Computed values

We ran HSE06 on r2SCAN geometries on a Ga atom (bonded to 4 O; 3.65 Å from the defect) at an O vacancy holding two H (charge 0; as two H on metals; the missing O was bonded to 2 Ga and 1 Zn; nearest metals Ga at 1.7 Å, Ga at 1.9 Å, Zn at 3.4 Å, In at 3.9 Å and Ga at 4.1 Å) in low-density non-crystalline InGaZnO4 (mass density 5.24 g/cm³) (remark: such values missed their lab check; a learned potential made the glass) and found that its quadrupole coupling C_Q of ⁷¹Ga is -10.7 MHz.